Computed values

isolated Ir adatom on the bare AlN(10-10) surface
functional: rev-vdW-DF2
remark: the same calculation in r2SCAN+rVV10 missed its lab check on metal adatoms
adsorption energy from the free atom (negative if bound): -4.045 eV